crystal & system & theory & remark & result \\
\hline
amorphous HfO$_{2}$ on an amorphous In$_{2}$O$_{3}$ substrate & added Al atom (bonded to 5 O at 1.80 to 2.05 Å; 3.1 Å into the amorphous In2O3 from the interface) at Al on In's site with added H (charge +1; 3.5 Å into the amorphous In2O3 from the interface) in a stack & HSE06 ΔSCF & atoms' shifts narrowly missed their lab check; one small model of the interface; includes a wider rearrangement of the stack & core-level Al 2p binding energy (from the valence band maximum of amorphous In2O3, calibrated to one measured line) 71.66 eV \\
(001)-oriented monoclinic HfO$_{2}$ on amorphous SiO$_{2}$ & added Al atom (bonded to 3 O at 1.90 to 2.03 Å and 1 Al at 2.69 Å; 1.3 Å into the monoclinic HfO2 from the interface) at an O vacancy with 2 Al in place of 2 Hf beside it (charge -2; 1.3 Å into the monoclinic HfO2 from the interface) in a stack & PBEsol ΔSCF on HSE06 geometries & atoms' shifts narrowly missed their lab check; one small model of the interface; includes a wider rearrangement of the stack & core-level Al 2p binding energy (from the valence band maximum of monoclinic HfO2, calibrated to one measured line) 71.41 eV \\
HfO$_{2}$/SiO$_{2}$ on (001) Si$_{0.75}$Ge$_{0.25}$ coherently strained to silicon & added Al atom (bonded to 1 O at 1.69 Å and 2 Ge at 2.36 to 2.38 Å; 0.7 Å into the Si0.75Ge0.25 from the Si0.75Ge0.25/SiO2 interface at the channel's lower face) at a Si dangling bond (backed by two Ge and one O) with Al in place of the Si (charge 0; 0.7 Å into the Si0.75Ge0.25 from the Si0.75Ge0.25/SiO2 interface at the channel's lower face) in a stack & PBEsol ΔSCF on HSE06 geometries & atoms' shifts narrowly missed their lab check; one small model of the interface; the alloy is an ordered stand-in & core-level Al 2p binding energy (from the valence band maximum of Si0.75Ge0.25, calibrated to one measured line) 73.75 eV \\
amorphous Al$_{2}$O$_{3}$ film with Mo(110) top and bottom electrodes and 6.2 × 10¹⁴ cm⁻² of extra oxygen & Al atom (bonded to 5 O at 1.79 to 2.01 Å and 1 Cl at 2.49 Å; bonded to the added Cl; 3.5 Å into the amorphous Al2O3 from the electrode's outer plane) at interstitial Cl (2.2 Å into the amorphous Al2O3 from the electrode's outer plane) in a stack & LAK ΔSCF on r2SCAN geometries & atoms' shifts narrowly missed their lab check; one small model of the interface; the stack has a lower, rebuilt form; includes a wider rearrangement of the stack; the oxide's binding energies are probably too high & core-level Al 2p binding energy (from the Fermi level, calibrated to one measured line) 75.44 eV \\